Relaxed structures from a DFT study of C on N's site next to Li on Al's site in AlN (P63mc)

They can include metastable forms, forms that only their symmetry keeps from distorting, and reference structures, such as a clean host or a free molecule. Many lattices were held, and may come from another functional. Learned potentials proposed many of the starting structures, and made any amorphous part.

A supercell with the defect (79 Al, 1 C, 1 Li and 79 N atoms, net moment 1 μB), relaxed in HSE06:
160
Lattice="-12.4285 0 0 6.2142 -5.3817 9.9579 -1.5536 13.4542 0" pbc="T T T"
Al -6.223 1.811 0.012
Al -3.111 1.818 0.021
Al -12.448 7.192 0.027
Al -9.3 7.193 0.028
Al -10.873 9.857 0.01
Al -7.765 9.864 0.004
Al -1.556 9.864 0.003
Al -12.419 12.547 0.012
Al -9.325 12.551 0.014
Al -6.229 12.578 0.016
Al -3.099 12.572 0.012
Al -10.872 4.485 0.1
N -10.869 -0.923 1.906
N -7.762 -0.926 1.909
N -4.664 -0.898 1.913
N -1.561 -0.918 1.908
N -9.293 1.708 1.851
N -0.021 1.711 1.863
N -6.218 1.79 1.908
N -3.11 1.794 1.915
N -7.722 4.492 1.862
N -4.662 4.488 1.885
N -1.599 4.493 1.865
N -9.222 7.217 1.869
N -6.198 7.179 1.884
N -3.125 7.18 1.883
N -0.098 7.215 1.868
N -10.873 9.847 1.914
N -7.759 9.863 1.908
N -4.665 9.86 1.896
N -1.561 9.864 1.906
N -10.873 4.323 2.082
Li -10.874 6.322 2.095
Al -9.197 3.488 2.364
Al -0.122 3.493 2.368
Al -10.87 0.87 2.464
Al -7.749 0.855 2.493
Al -4.664 0.893 2.496
Al -1.573 0.862 2.492
Al -6.196 3.588 2.484
Al -3.127 3.592 2.486
Al -7.782 6.296 2.47
Al -4.661 6.283 2.471
Al -1.539 6.298 2.47
Al -9.319 8.921 2.495
Al 0.001 8.92 2.491
Al -6.217 8.959 2.494
Al -3.107 8.962 2.49
Al -10.87 11.631 2.496
Al -7.763 11.642 2.496
Al -4.668 11.649 2.493
Al -1.555 11.645 2.488
Al 1.556 4.279 4.091
N -9.221 3.478 4.261
N -0.097 3.481 4.264
N -9.318 -1.822 4.402
N -6.214 -1.819 4.401
N -3.115 -1.811 4.396
N 0.004 -1.815 4.392
N -7.75 0.858 4.393
N -4.663 0.884 4.392
N -1.57 0.861 4.392
N 1.556 0.878 4.364
N -6.204 3.581 4.383
N -3.117 3.582 4.384
N -7.792 6.266 4.395
N -4.661 6.271 4.379
N -1.53 6.268 4.395
N -9.341 8.903 4.43
N 0.022 8.901 4.423
N -6.218 8.955 4.402
N -3.106 8.958 4.397
Al -9.307 1.755 4.946
Al -0.012 1.755 4.943
Al -7.771 4.466 4.942
Al -1.55 4.467 4.942
Al -7.761 -0.923 4.989
Al -4.663 -0.907 4.99
Al -1.561 -0.922 4.983
Al 1.556 -0.912 4.967
Al -6.208 1.785 4.978
Al -3.114 1.785 4.976
Al -4.661 4.481 4.976
Al -6.214 7.16 4.978
Al -3.108 7.163 4.977
Al -7.773 9.848 4.993
Al -1.545 9.846 4.979
Al 1.552 9.84 5
Al -4.662 9.856 4.989
Al -9.274 7.153 5.131
Al -0.047 7.155 5.133
C 1.553 5.66 5.393
N 1.554 4.789 6.671
N 0.015 1.848 6.84
N 3.092 1.848 6.841
N -7.763 4.516 6.844
N -1.559 4.517 6.844
N -6.203 -3.552 6.899
N -3.104 -3.573 6.894
N -0.01 -3.557 6.877
N 3.102 -3.569 6.901
N -7.766 -0.88 6.892
N -4.656 -0.881 6.895
N -1.558 -0.878 6.885
N 1.552 -0.869 6.867
N -6.208 1.803 6.879
N -3.113 1.805 6.877
N -4.661 4.494 6.871
N -6.205 7.181 6.877
N -3.116 7.182 6.876
N -9.253 7.259 6.996
N -0.07 7.262 7
Al 1.553 0.931 7.447
Al 0.003 3.663 7.374
Al 3.103 3.663 7.375
Al -6.202 -1.762 7.498
Al -3.11 -1.776 7.492
Al -0.003 -1.768 7.46
Al 3.101 -1.768 7.467
Al -7.776 0.931 7.453
Al -4.658 0.906 7.506
Al -1.546 0.931 7.45
Al -6.214 3.599 7.46
Al -3.107 3.599 7.459
Al -7.737 6.293 7.508
Al -4.659 6.281 7.473
Al -1.584 6.293 7.509
Al 1.552 6.458 7.52
Al -6.21 8.974 7.464
Al -3.102 8.976 7.463
Al -0.025 9.042 7.52
Al 3.123 9.04 7.511
N -1.536 0.919 9.336
N 1.553 0.916 9.343
N 4.643 0.921 9.337
N -6.218 3.603 9.35
N -3.102 3.602 9.349
N 0.026 3.628 9.293
N 3.079 3.63 9.294
N -4.66 -4.497 9.358
N -1.539 -4.493 9.358
N 1.549 -4.454 9.407
N 4.649 -4.461 9.392
N -6.208 -1.78 9.418
N -3.11 -1.787 9.413
N 0.005 -1.785 9.355
N 3.098 -1.78 9.36
N -4.659 0.887 9.424
N -7.761 6.28 9.393
N -4.658 6.276 9.372
N -1.561 6.278 9.393
N 1.549 6.318 9.394
Al -6.211 -3.603 9.944
Al -3.098 -3.616 9.927
Al -1.531 -0.866 9.931
Al 1.55 -0.877 9.945
Al 4.638 -0.865 9.934
Al 0.007 1.823 9.934
Al 3.099 1.823 9.934
Al 1.551 4.516 9.956
